Simulation summary

r2SCAN+rVV10 gives Pt(100) on Sr₃Ti₂O₇(001), fit 2 a shortest distance across of 2.10 Å and an interface dipole of 3.52 eV.

r2SCAN+rVV10 predicts that P63/mmc Ti3SiC2(0001) on Fm-3m Cu(110), fit 4 has a work of separation of 4.01 J/m², a shortest distance across of 2.48 Å and a contact potential of 0.310 eV.

r2SCAN+rVV10 gives CoSi₂(111) on Ba₃P₄(010) (remark: this method failed a lab check: work of separation) a work of separation of 1.13 J/m².

r²SCAN gives Hf₄N₃ in R3m, rhombohedral an energy of formation of -1.64 eV per atom.

r2SCAN+rVV10 with HSE06 band edges gives a Ti₅Si₄(001)/BaS(100) stack (remark: this method failed a lab check: a barrier's change between two metals on one substrate) an electron barrier of 0.347 eV and a hole barrier of 2.72 eV.

r2SCAN+rVV10 predicts that P63/mcm Ta5N6(0001) on F-43m AlSb(111)A, fit 2 has a shortest distance across of 2.04 Å and an interface dipole of 0.701 eV.

HSE06 with spin–orbit coupling predicts that InAs0.875P0.125/InAs0.25P0.75 on InAs0.25P0.75(001) has an electron barrier from the first layer into the second of 0.293 eV, a hole barrier from the first layer into the second of 0.349 eV, a calculated first layer's gap of 0.439 eV and a calculated second layer's gap of 1.08 eV.

r2SCAN+rVV10 predicts that I4/m Nb5Te4(110) on Im-3m Nb(100) has a work of separation of 2.06 J/m², a shortest distance across of 2.68 Å and a contact potential of 0.405 eV.

r2SCAN+rVV10 gives Pm-3m LaB6(111) on P63/mmc MgMoN2(0001) (remark: this method failed a lab check: work of separation) a work of separation of 1.51 J/m².

r2SCAN+rVV10 predicts that Sc₂Si₂O₇(010) on PbTe(100) has a work of separation of 0.673 J/m², a shortest distance across of 2.45 Å and an interface dipole of -0.886 eV.

r2SCAN+rVV10 predicts that As(0001) on MgGeP₂(110) (remark: this method failed a lab check: work of separation) has a work of separation of 0.375 J/m².

r2SCAN+rVV10 predicts that P63/mmc Be(10-11) on P4mm PbTiO3(100) has a shortest distance across of 1.56 Å and an interface dipole of 1.55 eV.

r2SCAN+rVV10 predicts that NdTe(100) on Sm(0001) has a work of separation of 1.52 J/m², a shortest distance across of 3.15 Å and a contact potential of 0.0500 eV.

r2SCAN+rVV10 with HSE06 band edges gives the cubic La₂O₃(110)/Sb₂S₃(100) heterojunction a valence offset (film less substrate) of -1.25 eV and a conduction offset (film less substrate) of 1.88 eV.

r2SCAN+rVV10 with HSE06 band edges gives the LiC(101)/BaSnO₃(110) heterojunction a valence offset (film less substrate) of -0.0187 eV and a conduction offset (film less substrate) of 2.04 eV.

r2SCAN+rVV10 gives ZrSi₂(010) on CaGe₂O₅(010) (remark: this method failed a lab check: work of separation) a work of separation of 1.71 J/m².

r2SCAN+rVV10 with HSE06 band edges gives the Ca₂Ta₂O₇(110)/Ca₂Nb₂O₇(110) heterojunction a valence offset (film less substrate) of -0.0396 eV and a conduction offset (film less substrate) of 0.745 eV.

r2SCAN+rVV10 predicts that NaI(110) on AgInTe₂(110) has a work of separation of 0.461 J/m², a shortest distance across of 2.97 Å and an interface dipole of -0.682 eV.

r2SCAN+rVV10 gives Ti₂O(101̄0) on Hf(101̄1), fit 2 a work of separation of 4.16 J/m², a shortest distance across of 2.75 Å and a contact potential of -0.275 eV.

r²SCAN predicts that V5C2 in C2/c has an energy given off on taking up solid Mg of 0.00 eV per Mg atom and a mass that the first step takes up as Mg of 0.0 %.

r2SCAN+rVV10 predicts that HfSe₂(0001) on RbHoSe₂(0001) has a work of separation of 0.368 J/m², a shortest distance across of 3.32 Å and an interface dipole of 3.38 eV.

r2SCAN+rVV10 predicts that a stack of two VBr₂ monolayers has a work of separation of 0.206 J/m², a shear stiffness of 11.3 GPa/nm and a gap between the layers' outermost nuclei of 3.22 Å.

r²SCAN gives the Lu₃Tc–amorphous ZrO₂ interface (remark: a learned potential made the glass; this method failed a lab check: effective work function on HfO₂) an effective work function of 3.58 eV.

a dielectric-dependent hybrid with spin–orbit coupling gives the BaTiO₃/LaScO₃ heterojunction on BaSn₀.₅Ge₀.₅O₃(001) (remark: this method failed a lab check: barrier for electrons) an electron barrier from the first layer into the second of 2.77 eV.